PBEsol ΔSCF on r2SCAN+rVV10 geometries predicts that a Cl atom (bonded to B; accepting an H bond from O; one of 3 alike) of intact adsorbed BCl3 on TiN(111), with a full layer of O in the places of the next N, and H on one O in three (coverage 1.08 per nm²) (remark: its lab check passed, but had no case like this; an idealized termination) has a core-level Cl 2p3/2 binding energy (from the Fermi level, calibrated to one measured line) of 199.33 eV. ωB97M-V//ωB97X-D3(BJ) predicts that gaseous Mo(NH2NH)Cl3 (remark: the singlet is spin-contaminated, so the true gap may be twice this) has an energy of the singlet relative to the triplet of 33.3 kJ/mol. detailed balance with unit sticking on r2SCAN+rVV10//rev-vdW-DF2 predicts that SiF₃I on the Si-terminated (10-12) surface of NbSi₂ (remark: the same calculation in rev-vdW-DF2 missed its lab check on binding energies) has a log10 of the desorption rate constant in s⁻¹ (200 °C) of 12.8, a log10 of the desorption rate constant in s⁻¹ (300 °C) of 13.3 and a log10 of the desorption rate constant in s⁻¹ (400 °C) of 13.6. r2SCAN ΔSCF predicts that amorphous In-Ga-Zn oxide (In:Ga:Zn = 1:4:1) (defect-free, quenched sample 2) (remark: such values missed their lab check; a learned potential made the glass) has a change in the mean binding-energy difference O 1s less In 3d (relative to crystalline In2O3) of 0.28 eV, a change in the mean binding-energy difference O 1s less Ga 2p (relative to crystalline β-Ga2O3) of -0.16 eV and a change in the mean binding-energy difference O 1s less Zn 2p (relative to crystalline ZnO) of -0.11 eV. transition-state theory on rev-vdW-DF2//r2SCAN+rVV10 predicts that the reaction O-H* + Hf(NMe2)4 → O-Hf(NMe2)3* + HNMe2 (Hf(NMe2)4 = tetrakis(dimethylamido)hafnium) at a full inhibitor layer of trimethoxy(propyl)silane (bound by Si(nPr)(OMe)3 + H* → SiC5H13O2* + CH4O; 2.3 per nm²) on hydroxylated m-ZrO₂(-111) with 4.5 bridging OH/nm² (1.33 nm² slab cell, gas phase at 10 Pa) (remark: not checked against measurements; from a constrained structure, not a true saddle; the final products' energy is unknown; with estimated vibrations) has a log10 of the net rate per site in s⁻¹, ignoring competing reactions (150 °C) of -50.0, a log10 of the net rate per site in s⁻¹, ignoring competing reactions (250 °C) of -42.0 and a log10 of the net rate per site in s⁻¹, ignoring competing reactions (350 °C) of -36.6. ωB97M-V without VV10//ωB97X-D3(BJ) gives gaseous La(iPr-fmd)2 (name: bis(N,N'-diisopropylformamidinato)lanthanum) a dipole moment of 2.36 D. PBEsol predicts that Mn-doped orthorhombic Pbcn Hf₀.₅Zr₀.₅O₂ with 3.12% of cation sites doped and charge-compensating O vacancies on 1.56% of O sites (fully relaxed, single Zr₁₆Hf₁₅MnO₆₃ SQS) (remark: not checked against measurements) has a shortest edge of the pseudocubic cell of 4.956 Å, a middle edge of the pseudocubic cell of 5.197 Å and a longest edge of the pseudocubic cell of 5.670 Å. transition-state theory on ωB97M-V//r2SCAN+rVV10 gives the reaction O-H* + SiHCl3 → O-SiHCl2* + HCl on dried amorphous SiO2, with strained, exposed Si and 1.4 free OH per nm² (1.45 nm² cell, gas at 10 Pa) (remark: r2SCAN+rVV10 missed its lab check on sticking probabilities; a higher saddle may lie on the way; one patch of a glass that a learned potential made; the slab has a lower form; with estimated vibrations) a log10 of the net rate per site in s⁻¹, ignoring competing reactions (150 °C) of -5.3, a log10 of the net rate per site in s⁻¹, ignoring competing reactions (250 °C) of -4.4, a log10 of the net rate per site in s⁻¹, ignoring competing reactions (350 °C) of -3.7 and a log10 of the net rate per site in s⁻¹, ignoring competing reactions (450 °C) of -3.3. ωB97X-D3(BJ) predicts that gaseous SbH2(SiH3)⁻ (doublet, anion of: dihydrido(silyl)antimony) (remark: the ion is at best metastable) has a Hirshfeld charge on the Sb atom of -0.26 e, a Hirshfeld charge on each lone H on the central Sb of -0.09 e, a Hirshfeld charge on the silyl ligand of -0.55 e, a Hirshfeld spin population on the Sb atom of 0.47, a Hirshfeld spin population on each lone H on the central Sb of 0.01 and a Hirshfeld spin population on the silyl ligand of 0.51. RPBE//r2SCAN+rVV10 gives the ligand transfer F* + NbCl5 → Cl* + NbFCl4, which hands Cl to a top Hf atom (originally bonded to 5 F and 3 O) on fluorinated monoclinic HfO2(-111), with 18.3 F per nm² (1.31 nm² cell) (remark: not checked against measurements; the starting site has a lower form; the surface is metastable, as it has a lower form) an adsorption energy before reaction (negative if bound) of 0.97 eV, a reaction energy (from the separated reactants to the adsorbed products, before desorption) of 0.24 eV and a reaction energy (from the separated reactants to the separated products, in the surface's lowest form found) of 0.30 eV. rev-vdW-DF2 gives an adatom of H on the Se face on free-standing monolayer WSSe (Janus 2H) (remark: the same atoms are lower as another defect; not checked against measurements) a formation energy when neutral (from H2 gas) of 1.98 eV. r2SCAN predicts that an O atom (bonded to 1 In and 3 Zn at 1.95 to 2.12 Å) in amorphous oxide with a metal composition of In:Ga:Zn = 1:1:4 (quenched structure 3, no defects) (remark: such values missed their lab check; a learned potential made the glass) has a quadrupole coupling C_Q of ¹⁷O of 1.48 MHz and a field-gradient asymmetry η of 0.27.